{"formula": "MoSeTe", "sg": "Pmn21", "xc": "r2SCAN+D3(BJ)", "formation energy [eV/atom]": -0.45}
{"formula": "AlFe2Co3", "sg": "P-3m1, trigonal", "xc": "MACE-MPA-0 (machine-learned potential)", "formation energy [eV/atom]": -0.24}
{"formula": "TiPt2TeSSe4", "case": "free-standing 2D crystal", "xc": "PET-OMat-S (machine-learned potential)", "formation energy [eV/atom]": -0.54}
{"formula": "ZnSnS3", "sg": "R3c, rhombohedral", "xc": "revTPSS", "remark": "doubtful: it includes the strain energy of another functional's geometry", "formation energy [eV/atom]": -0.44}